Simulation summary

Calculations on Y(C) in C (carbon) (Fd-3m) (charge 0, 1 unpaired e⁻, defect conc. 1E20/cm³) with HSE06 (partly with r2SCAN force constants) + T-matrix and Boltzmann transport (remark: the same calculation in r2SCAN missed its lab check; leaves out scattering by the defect's spin or reorientation; from a small supercell, whose images affect the defect strongly; rough, as an atom is too loosely held to be harmonic) yield a lattice thermal conductivity at 300 K with defect scattering from the mass difference only of 614 W m⁻¹ K⁻¹ and a lattice thermal conductivity at 300 K with defect scattering from force-constant changes only of 356 W m⁻¹ K⁻¹.
With r2SCAN + T-matrix and Boltzmann transport, we obtain for Se(O) in periclase (magnesia) (neutral, defect concentration 1 × 10²⁰ cm⁻³) (remark: this method missed its lab check) a phonon thermal conductivity kph at 300 K for a Casimir length of 20 nm of 14.9 W m⁻¹ K⁻¹, a phonon thermal conductivity kph at 300 K for a Casimir length of 100 nm of 22.2 W m⁻¹ K⁻¹ and a phonon thermal conductivity kph at 300 K for a Casimir length of 1000 nm of 29.6 W m⁻¹ K⁻¹.
With HSE06 (partly with r2SCAN force constants) + T-matrix and Boltzmann transport, we obtain for Ga on In's site in zinc-blende InAs (F-43m) (neutral, 1e20 defects/cm³) (remark: the same calculation in r2SCAN missed its lab check) a lattice thermal conductivity at 300 K with defect scattering from the mass difference only of 24.8 W m⁻¹ K⁻¹ and a lattice thermal conductivity at 300 K with defect scattering from force-constant changes only of 24.9 W m⁻¹ K⁻¹.
Calculations on C on P's site in zinc-blende InP (F-43m) (charge -1, no free-carrier scattering, 1e20 defects/cm³) with r2SCAN + T-matrix and Boltzmann transport (remark: this method missed its lab check on dopants that give free carriers; the defect's scattering is probably a little low) yield a lattice thermal conductivity at 300 K with defect scattering from force-constant changes only of 40.8 W m⁻¹ K⁻¹.